Simulation summary

[r2SCAN meta-GGA] O vacancy near the Al2O3/In-terminated InP(001) interface, 0.7 Å into the amorphous Al2O3 from interface 2, the lower cation-terminated (001) face of InP against Al2O3, at a site bonded to 2 Al + 1 In (remark: one site in one model; one charge is only metastable; the same calculation in HSE06 missed its lab check): transition level above valence band of InP (+1/0) = -0.19 eV